Calculated properties

hexagonal TaB2 (tantalum diboride) (#191), O_i center, in 1 bar H2O + 1 bar H2, provided no compound precipitates
functional: r2SCAN+rVV10 on rescaled r2SCAN geometries
remark: not checked against measurements; the real crystal is probably full of vacancies, unlike this ideal one
log₁₀ c_eq (dissolved O atoms per host atom, T = 100 °C): -52.9
log₁₀ c_eq (dissolved O atoms per host atom, T = 400 °C): -30.3
log₁₀ c_eq (dissolved O atoms per host atom, T = 800 °C): -19.7